Computed values

Crystal; Symmetry; Method; Shear modulus of elasticity [GPa]; Young's modulus E [GPa]; Poisson ratio (ν); Crystallographic density Dx [g/cm^3]; Incompressibility K [GPa]; Ranganathan–Ostoja-Starzewski anisotropy index; lab value
Rb4Ag3F10; I4/mmm, tetragonal; r2SCAN; 17.0; 46.1; 0.35; 4.80; 52.3; 0.36; -
L12 ScPt3; -; r2SCAN; 97.3; 254; 0.31; 16.6; 219; 0.25; -
LiMo2O5(AsO4); Pmmn, orthorhombic; r2SCAN; 23.3; 61.6; 0.32; 3.77; 55.5; 2.4; -
Mg2Rh4Ga3; C2/m, monoclinic; r2SCAN; 69.7; 180; 0.29; 8.40; 139; 0.17; -
MgGeIrO6; P-31c; r2SCAN; 77.2; 196; 0.27; 6.70; 130; 0.56; -
Mg2NiIr3Ge4; P-4m2, tetragonal; r2SCAN; 35.5; 98.6; 0.39; 9.88; 143; 0.72; -
Zr2CN; C2/c, monoclinic; r2SCAN; 183; 440; 0.20; 6.88; 247; 0.03; -
HfCoPdZn; F-43m, cubic; r2SCAN; 57.9; 155; 0.34; 11.4; 157; 0.88; -
ErH3; Fm-3m; r2SCAN; 34.1; 92.5; 0.36; 8.69; 107; 143; "bulk modulus = 81 GPa (fcc metal sublattice, high-pressure phase, extrapolated to zero pressure, pressure derivative fixed at 4, equation of state fit); ErH3 (hexagonal, P-3c1): density = 7.6 g/cm³ (approximate)"
Na2MnSiO4; Pc, monoclinic; r2SCAN+U; 29.9; 79.6; 0.33; 3.06; 78.3; 0.44; -
Rh8Al; I4/mmm, tetragonal; r2SCAN; 123; 320; 0.29; 11.4; 259; 0.43; -
Ag3SF; R3, rhombohedral; r2SCAN; 10.5; 29.5; 0.40; 6.45; 49.0; 0.95; -
TiCoRuAl; F-43m, cubic; r2SCAN; 136; 336; 0.24; 7.53; 216; 0.01; -
Ag3Ga8; Pm-3m, cubic; r2SCAN; 20.4; 55.6; 0.36; 6.95; 67.4; 0.87; -
YNi2Cu3; P6/mmm, hexagonal; r2SCAN; 63.4; 165; 0.30; 7.91; 141; 0.08; -
CaRh3O4; Pm-3n, cubic; r2SCAN; 72.2; 195; 0.35; 7.46; 213; 0.10; -